crystal, case, method, remark, result
"dried amorphous SiO2, with strained, exposed Si and 1.4 free OH per nm²", "O atom (bonded to C, and to Si of the surface) of intact adsorbed butanal, coverage 0.69 per nm²", HSE06 ΔSCF on r2SCAN+rVV10 geometries, "its lab check passed, but had no case like this; one small patch, and a learned potential made the glass; the surface is metastable, as it has a lower form; at best metastable, as a reacted form is lower; less sure, as electrons probably drifted into a level that the hole pulls down", "O 1s BE (vs. E_vac of the adsorbate-free surface, one-point calibration to experiment) 540.64 eV; O 1s core-level shift with respect to the substrate line 2.48 eV"
bare a-InGaZnO₄, "O atom (in HO2; bonded to O, and to Zn of the surface; accepting an H bond from O) of reacted H2O2 (split into HO2 (on Zn) and H (on O)), adsorption density 0.86 nm⁻²", r2SCAN ΔSCF on r2SCAN+rVV10 geometries, "its lab check passed, but had no case like this; one small patch, and a learned potential made the glass; other products may be lower; less sure, as electrons probably drifted into a level that the hole pulls down", "O 1s BE (vs. E_vac of the adsorbate-free surface, one-point calibration to experiment) 538.10 eV; O 1s core-level shift with respect to the substrate line 2.06 eV; O 1s XPS shift due to final-state effects, measured from the substrate's own peak 0.77 eV"